DFT results

- Y6PSe5 (C2/m): r²SCAN cell volume per atom 23.9 Å^3/atom